Computed values

When the (100) surface of V8Sn (space group I4/mmm) is calculated with r2SCAN+rVV10, the γ_surf is 2.6 J/m^2.